{"formula": "splitting of surface-bound CoI into adsorbed cobalt and iodine atoms on Si-terminated CoSi₂(111)", "xc": "harmonic transition-state theory on rev-vdW-DF2", "remark": "this method missed its lab check on barriers", "log10 of the forward rate constant in s⁻¹ (200 °C)": 8.5, "log10 of the forward rate constant in s⁻¹ (300 °C)": 9.1, "log10 of the forward rate constant in s⁻¹ (400 °C)": 9.6, "log10 of the backward rate constant in s⁻¹ (300 °C, per site at unit coverages)": 8.7}